| formula | system | method | remark | result |
|---|---|---|---|---|
| amorphous InGaZnO_x (In/Ga/Zn molar ratio 1/3/2) | O atom (bonded to 3 Ga; 3.25 Å from the defect) at interstitial H (charge -1; as H on metal; nearest metals Ga at 1.6 Å, Zn at 1.8 Å, Ga at 3.0 Å, Ga at 3.3 Å and Zn at 3.4 Å) | HSE06 on r²SCAN geometries | such values missed their lab check; a learned potential made the glass; usually not the lowest form at this charge | ¹⁷O NMR quadrupolar coupling parameter C_Q 4.06 MHz |
| amorphous InGaZnO_x (In/Ga/Zn molar ratio 3/1/2) | O atom (bonded to 3 In; to 3 In and 1 Zn without the defect; 2.46 Å from the defect) at an O vacancy holding one H (charge -1; as H on metal; the missing O was bonded to 2 In and 1 Ga; nearest metals Ga at 1.8 Å, In at 2.2 Å, In at 2.4 Å, Ga at 3.4 Å and Zn at 3.5 Å) | r²SCAN | such values missed their lab check; a learned potential made the glass; it may ionize in a larger cell; metals trap two of the electrons, and in HSE06 such forms are almost never as stable as charge +1 | ¹⁷O NMR quadrupolar coupling parameter C_Q 3.88 MHz; EFG asymmetry parameter η 0.61 |
| amorphous ternary oxide containing indium and gallium in a mole ratio of 2 to 1 | O atom (bonded to 1 In and 2 Ga; 2.81 Å from the defect) at an O vacancy holding two H (charge +2; as one H on metal and a hydroxyl; the missing O was bonded to 3 In and 1 Ga; nearest metals In at 2.1 Å, Ga at 2.1 Å, In at 2.4 Å, In at 2.6 Å and In at 3.3 Å) | LAK on r²SCAN geometries | such values missed their lab check; a learned potential made the glass | ¹⁷O NMR quadrupolar coupling parameter C_Q 5.77 MHz |
| amorphous InGaZnO_x (In/Ga/Zn molar ratio 4/1/1) | O atom (bonded to 2 In and 1 Ga; to 3 In and 1 Ga without the defect; 3.61 Å from the defect) at interstitial H (charge +1; as a hydroxyl; nearest metals In at 2.6 Å, Zn at 2.6 Å, In at 2.7 Å, In at 2.8 Å and Ga at 3.2 Å) | r²SCAN | such values missed their lab check; a learned potential made the glass | ¹⁷O NMR quadrupolar coupling parameter C_Q -3.29 MHz; EFG asymmetry parameter η 0.82 |
| a-InGaZnO4 at a low density of 5.24 g/cm³ | O atom (bonded to 2 In, 1 Ga and 1 Zn; to 1 In, 1 Ga and 1 Zn without the defect; 3.79 Å from the defect) at an O vacancy (charge +2; the missing O was bonded to 1 In, 1 Ga and 1 Zn; nearest metals Zn at 2.2 Å, Ga at 3.0 Å, Zn at 3.4 Å, In at 3.4 Å and Zn at 3.4 Å) | HSE06 on r²SCAN geometries | such values missed their lab check; a learned potential made the glass; the structure isn't a minimum in HSE06; includes a lasting rearrangement of the glass | ¹⁷O NMR quadrupolar coupling parameter C_Q 3.32 MHz |
| amorphous In-Ga oxide (In:Ga = 1:5) | O atom (bonded to 3 Ga at 1.84 to 1.98 Å) (the 4th highest in coupling of 4 such), defect-free, quenched sample 1 | LAK on r²SCAN geometries | such values missed their lab check; a learned potential made the glass | ¹⁷O NMR quadrupolar coupling parameter C_Q 5.08 MHz |
| amorphous ternary oxide containing indium and zinc in a mole ratio of 1 to 1 | O atom (bonded to 2 In and 2 Zn; 3.98 Å from the defect) at an O vacancy holding two H (charge 0; as two H on metals; the missing O was bonded to 4 In; nearest metals In at 2.1 Å, In at 2.2 Å, In at 2.2 Å, In at 2.3 Å and Zn at 3.5 Å) | LAK on r²SCAN geometries | such values missed their lab check; a learned potential made the glass | ¹⁷O NMR quadrupolar coupling parameter C_Q 2.64 MHz |
| amorphous Ga-Zn oxide (Ga:Zn = 5:1) | O atom (bonded to 2 Ga and 1 Zn; 2.97 Å from the defect) at interstitial H (charge +1; as a hydroxyl; nearest metals Ga at 2.5 Å, Ga at 2.5 Å, Zn at 2.6 Å, Zn at 2.9 Å and Ga at 3.1 Å) | r²SCAN | such values missed their lab check; a learned potential made the glass | ¹⁷O NMR quadrupolar coupling parameter C_Q 4.65 MHz; EFG asymmetry parameter η 0.59 |
| amorphous InGaZnO_x (In/Ga/Zn molar ratio 1/3/6) | O atom (bonded to 1 Ga and 3 Zn; 2.83 Å from the defect) at interstitial H (charge -1; as H on metal; nearest metals Zn at 1.6 Å, Zn at 1.6 Å, In at 2.7 Å, Zn at 3.1 Å and Zn at 3.2 Å) | LAK on r²SCAN geometries | such values missed their lab check; a learned potential made the glass; usually not the lowest form at this charge; includes a lasting rearrangement of the glass | ¹⁷O NMR quadrupolar coupling parameter C_Q -0.63 MHz |
| amorphous InGaZnO_x (In/Ga/Zn molar ratio 2/1/2) | O atom (bonded to 1 In and 3 Zn at 1.91 to 2.22 Å), defect-free, melt-quenched sample 1 | r²SCAN with semicore states | such values missed their lab check; a learned potential made the glass | ¹⁷O NMR quadrupolar coupling parameter C_Q 1.76 MHz |
| amorphous In-Ga-Zn oxide (In:Ga:Zn = 1:2:1) | O atom (bonded to 1 In, 2 Ga and 1 Zn at 1.88 to 2.28 Å), defect-free, quenched sample 3 | HSE06 on r²SCAN geometries | such values missed their lab check; a learned potential made the glass | ¹⁷O NMR quadrupolar coupling parameter C_Q 1.33 MHz |
| amorphous ternary oxide containing indium and gallium in a mole ratio of 1 to 1 | O atom (bonded to 3 Ga; 2.82 Å from the defect) at interstitial H (charge -1; as a hydroxyl; nearest metals Ga at 2.4 Å, Ga at 2.4 Å, Ga at 2.6 Å, In at 2.9 Å and In at 3.1 Å) | LAK on r²SCAN geometries | such values missed their lab check; a learned potential made the glass; it may ionize in a larger cell; metals trap two of the electrons, and in HSE06 such forms are almost never as stable as charge +1; includes a lasting rearrangement of the glass | ¹⁷O NMR quadrupolar coupling parameter C_Q 4.52 MHz |
| amorphous InGaZnO_x (In/Ga/Zn molar ratio 2/1/1) | O atom (bonded to 1 In, 1 Ga and 1 Zn at 1.84 to 2.10 Å), defect-free, melt-quenched sample 2 | r²SCAN with semicore states | such values missed their lab check; a learned potential made the glass | ¹⁷O NMR quadrupolar coupling parameter C_Q 4.64 MHz |
| amorphous InGaZnO_x (In/Ga/Zn molar ratio 4/2/3) | O atom (bonded to 1 Ga and 2 Zn; 2.65 Å from the defect) at interstitial H (charge +1; as a hydroxyl; nearest metals Zn at 2.4 Å, Zn at 2.5 Å, Ga at 2.6 Å, In at 2.7 Å and In at 2.8 Å) | HSE06 on r²SCAN geometries | such values missed their lab check; a learned potential made the glass | ¹⁷O NMR quadrupolar coupling parameter C_Q 4.47 MHz |
| amorphous InGaZnO_x (In/Ga/Zn molar ratio 1/1/2) | O atom (bonded to 2 In and 3 Zn; to 2 In and 2 Zn without the defect; 3.31 Å from the defect) at interstitial H (charge +1; as a hydroxyl; nearest metals Zn at 2.2 Å, Zn at 2.4 Å, Zn at 2.5 Å, Ga at 2.5 Å and In at 2.7 Å) | HSE06 on r²SCAN geometries | such values missed their lab check; a learned potential made the glass | ¹⁷O NMR quadrupolar coupling parameter C_Q 1.87 MHz |
| amorphous In-Ga-Zn oxide (In:Ga:Zn = 5:1:6) | O atom (bonded to 4 In; 3.22 Å from the defect) at interstitial H (charge -1; as H on metal; nearest metals Zn at 1.7 Å, Zn at 1.7 Å, Zn at 1.8 Å, In at 2.9 Å and Zn at 3.3 Å) | r²SCAN | such values missed their lab check; a learned potential made the glass; usually not the lowest form at this charge; includes a lasting rearrangement of the glass | ¹⁷O NMR quadrupolar coupling parameter C_Q -1.17 MHz; EFG asymmetry parameter η 0.25 |